Computed values

1. Al5MoRh4 [P4/mmm, #123], in the unit cell of Ti5MoRh4: r2SCAN theoretical band gap E_g 0.00 eV